Compound; Symmetry; Case; Method; Remark; Result
β-Ga2O3; C2/m; vacancy on O's site, threefold (two tetrahedral Ga neighbors) O site, neutral, 1e20 defects/cm³, averaged over directions; HSE06 (partly with r2SCAN force constants) + T-matrix and Boltzmann transport; "the same calculation in r2SCAN missed its lab check; probably a little high, from the phonon mesh; a lower structure may have been missed; this charge state may not be the stable one"; "relative reduction in κph (300 K) 9.2 %; added lattice thermal resistivity Δ(1/κL) at 300 K 6.2 m K/kW"
tetragonal germanium dioxide; -; In dopant on a Ge site, direction-averaged, q = -1, n_def = 1e20 cm⁻³, carrier-phonon scattering not included; PBEsol (partly with r2SCAN force constants) + T-matrix and Boltzmann transport; "the same calculation in r2SCAN missed its lab check on dopants that give free carriers; the defect's scattering is probably a little low"; "relative reduction in κph (300 K) 21 %; added lattice thermal resistivity Δ(1/κL) at 300 K 6.0 m K/kW"
4H-silicon carbide; -; In dopant on a C site, 4H structure, h site of the C sublattice, defect charge -1, 1 × 10^20 defects per cm³, scattering by free carriers omitted, mean over directions; r2SCAN + T-matrix and Boltzmann transport; "this method missed its lab check on dopants that give free carriers; the defect's scattering is probably a little low"; "relative reduction in κph (300 K) 67 %; added lattice thermal resistivity Δ(1/κL) at 300 K 4.8 m K/kW"
alpha-alumina; -; Ge dopant on an Al site, direction-averaged, q = +1, n_def = 1e20 cm⁻³, carrier-phonon scattering not included; HSE06 (partly with r2SCAN force constants) + T-matrix and Boltzmann transport; "the same calculation in r2SCAN missed its lab check on dopants that give free carriers; the defect's scattering is probably a little low"; "relative reduction in κph (300 K) 13 %; added lattice thermal resistivity Δ(1/κL) at 300 K 3.9 m K/kW"
wurtzite beryllium oxide; -; F dopant on an O site, direction-averaged, q = +1, n_def = 1e20 cm⁻³, carrier-phonon scattering not included; PBEsol (partly with r2SCAN force constants) + T-matrix and Boltzmann transport; "the same calculation in r2SCAN missed its lab check on dopants that give free carriers; the defect's scattering is probably a little low"; "relative reduction in κph (300 K) 33 %; added lattice thermal resistivity Δ(1/κL) at 300 K 1.3 m K/kW"
beta-silicon nitride; -; Fe dopant on a Si site, orientation-averaged, defect charge -2, spin moment 4 μB, concentration 1·10²⁰ cm⁻³, neglecting scattering by free electrons and holes; PBEsol (partly with r2SCAN force constants) + T-matrix and Boltzmann transport; "the same calculation in r2SCAN missed its lab check on dopants that give free carriers; the defect's scattering is probably a little low; leaves out scattering by the defect's spin or reorientation; may not be converged in the phonon mesh; this method makes the pure crystal's conductivity far too high; a defect's relative effect may be much too large; sensitive to a small gap between the defect's levels"; relative reduction in κph (300 K) 64 %
zinc-blende InP; F-43m; Bi on P's site, neutral, 1e20 defects/cm³; r2SCAN + T-matrix and Boltzmann transport; this method missed its lab check; "relative reduction in κph (300 K) 66 %; added lattice thermal resistivity Δ(1/κL) at 300 K 30 m K/kW"
B3 aluminum arsenide; -; Sn dopant on an Al site, 1E20 defects/cc, defect charge +1, free-carrier scattering off; HSE06 (partly with r2SCAN force constants) + T-matrix and Boltzmann transport; "the same calculation in r2SCAN missed its lab check on dopants that give free carriers; the defect's scattering is probably a little low"; "relative reduction in κph (300 K) 60 %; added lattice thermal resistivity Δ(1/κL) at 300 K 15 m K/kW"
monoclinic HfO2; P21/c; C on O's site, threefold O site, charge -2, no free-carrier scattering, 1e20 defects/cm³, averaged over directions; r2SCAN + T-matrix and Boltzmann transport; "this method missed its lab check on dopants that give free carriers; the defect's scattering is probably a little low; the host's anharmonic force constants fit less well than usual"; "relative reduction in κph (300 K) 15 %; added lattice thermal resistivity Δ(1/κL) at 300 K 13 m K/kW"
ZnInGaO4; R3m; Fe on Zn's site, ordered model, charge +1, 5 unpaired electrons, no free-carrier scattering, 1e20 defects/cm³, averaged over directions; PBEsol (partly with r2SCAN force constants) + T-matrix and Boltzmann transport; "the same calculation in r2SCAN missed its lab check on dopants that give free carriers; the defect's scattering is probably a little low; leaves out scattering by the defect's spin or reorientation; the real, disordered material conducts heat much less well; probably a little high, from the phonon mesh"; "relative reduction in κph (300 K) 3.9 %; added lattice thermal resistivity Δ(1/κL) at 300 K 1.7 m K/kW"
zinc-blende BP; F-43m; As on B's site, charge +1, 1 unpaired electron, no free-carrier scattering, 1e20 defects/cm³; r2SCAN + T-matrix and Boltzmann transport; "this method missed its lab check on dopants that give free carriers; leaves out scattering by the defect's spin or reorientation"; "relative reduction in κph (300 K) 69 %; added lattice thermal resistivity Δ(1/κL) at 300 K 4.7 m K/kW"
zinc-blende GeSi; F-43m; interstitial N, ordered model, charge -1, no free-carrier scattering, 1e20 defects/cm³; PBEsol (partly with r2SCAN force constants) + T-matrix and Boltzmann transport; "the same calculation in r2SCAN missed its lab check on dopants that give free carriers; from a small supercell, whose images affect the defect strongly; the real, disordered material conducts heat much less well"; "relative reduction in κph (300 K) 64 %; added lattice thermal resistivity Δ(1/κL) at 300 K 16 m K/kW"